We ran LDA on a (110)-oriented zinc-blende CuCl surface (9.4 Å thick film) and found that its ionization potential is 5.52 eV.
When a (101)-oriented Ta₂Si surface (I4/mcm, #140) (9.8 Å thick film) is calculated with SevenNet-0 (machine-learned potential), the surface energy is 2.43 J/m2.
When a (112̄0)-oriented slab of MgZnSe₂ (ca. 8 Å thick, outermost selenium exchanged for oxygen) is calculated with PBE, the calculated band gap is 2.26 eV.
We ran PBEsol+D3 on Cd on the Al site (next to 4 As) in Al₂PAs (R3m, #160) (site fraction 1/16) (remark: doubtful: the moment doesn't fit the electron count, so bands are partly filled on this k-mesh) and found that its net spin moment of the cell is 0.555 μB and its largest spin moment on one atom is 0.060 μB.